Computed values

| Compound | System | Method | Remark | Result |
|---|---|---|---|---|
| cyclo[CH2CH2CH2CH2CHCH] adsorbed on Si-terminated C49-TiSi2(021) (axes a < c < b) | - | RPBE//rev-vdW-DF2 | the same calculation in rev-vdW-DF2 missed its lab check | chemisorption or physisorption energy (negative if bound) -0.09 eV; formation energy w.r.t. CH4(g) + H2(g) 5.93 eV |
| GaMe3 adsorbed on GaN(0001), with NH2 on three in four of the top Ga atoms and NH3 on the rest | coverage 0.95 per nm², intact | ωB97M-V//r2SCAN+rVV10 | not checked against measurements; the slab has an unscreened polarization field | E_slab+ads − E_slab − E_ads,free -0.81 eV |
| adsorption of Zn(acac)2 on hydroxylated α-Al2O3(0001) carrying 15.3 bridging OH per nm² | coverage 0.73 per nm², intact | ωB97M-V//r2SCAN+rVV10 | not checked against measurements | E_slab+ads − E_slab − E_ads,free -2.08 eV |
| Mo(CO)6/Ge(100)-p(2×2), clean surface with buckled dimers | coverage 0.78 per nm², intact | r2SCAN+rVV10 | this method missed its lab check; at best metastable, as a reacted form is lower in r2SCAN+rVV10 | E_slab+ads − E_slab − E_ads,free -0.50 eV |